Simulation summary

[DFT-PBE] β-CoGa, at the lattice parameters of CoAl: total magnetic moment per atom = 0.1 Bohr magnetons per atom
[DFT-PBEsol] TiMoC [#109]: resistivity–mean free path product in the basal plane = 12.31 10⁻¹⁶ Ω m², ρ × λ parallel to the c axis = 17.94 10⁻¹⁶ Ω m², Poisson's ratio (Voigt–Reuss–Hill average) = 0.325, polycrystalline longitudinal sound velocity = 6.853 km/s, transverse elastic wave velocity in the polycrystal = 3.492 km/s, Debye temperature (elastic) = 500.5 K
[DFT-PBEsol] w-BN [P63mc]: direction-averaged hole mass mh (harmonic mean) = 0.692 mₑ
[DFT-PBEsol] AlB2-type titanium diboride [#191], P = 5 GPa: incompressibility = 284 GPa; vs experimental value: TiB2 (P6/mmm) at ambient pressure: bulk modulus = 244 GPa
[TPSS] CaZn2Sb2 [#164]: mean density of states in a window of roughly ±0.2 eV centred on EF = 0.032 states/eV per atom
[r2SCAN+SOC] Re3Ga [#223]: mean density of states in a window of roughly ±0.2 eV centred on EF = 0.668 states/eV per atom
[DFT (r2SCAN)] Mo (molybdenum), (001) plane strained biaxially by +1.6%: resistivity–mean free path product in the basal plane = 6.537 10⁻¹⁶ Ω m², ρ × λ parallel to the c axis = 6.285 10⁻¹⁶ Ω m², strain-induced change in total energy = 13.23 meV per atom, avg. in-plane stress (+ = tension) = 8.130 GPa
[DFT-PBEsol] Hg2S [#224]: atomic volume = 35 A^3/atom
[BLYP+D3(BJ)] ordered MgSi0.5Ge0.5O3 [#146]: conduction-band effective mass = 0.42 mₑ
[PET-OMat-S+D3(BJ) (machine-learned potential)] rock-salt barium monosulfide [#225], +1.5% biaxial strain in (111), no Poisson relaxation: strain-induced change in total energy = 4.401 meV per atom, avg. in-plane stress (+ = tension) = 1.397 GPa
[DFT-PBEsol] MgO (magnesium monoxide): cell parameter a = 4.216 angstrom, volumetric mass density = 3.571 g/cm³, mean nearest-neighbor separation = 2.108 angstrom; vs experimental value: a = 4.2 Å (fcc), density = 3.581 g/cm³ (periclase, X-ray density)
[DFT-PBEsol] IrO2 (iridium(IV) oxide) [#136], -2.25% biaxial strain in (100), no Poisson relaxation: mean nearest-neighbor separation = 1.923 angstrom, shortest Ir–neighbor distance in the first coordination shell = 1.923 angstrom, maximum distance from Ir to its first-shell neighbors = 1.956 angstrom